chalcopyrite MgSiN2 (space group I-42d, No. 122), ε_[110] = +2%, uniaxial | PET-OMAD-S+D3(BJ) (machine-learned potential) | volume: 10.4 Å³ per atom